Computed values

Compound & System & Functional & Remark & log10 of the equilibrium fractional coverage of the molecular (non-dissociated) precursor state at 250 °C, ignoring its reactions \\
\hline
a-SiO2 with an OH site density of 4.1 sites/nm² & methoxytrimethylsilane adsorbed, 1.45 nm² cell, gas at 10 Pa & transition-state theory on ωB97M-V//r2SCAN+rVV10 & not checked against measurements; one patch of a glass that a learned potential made; the slab has a lower form & -4.4 \\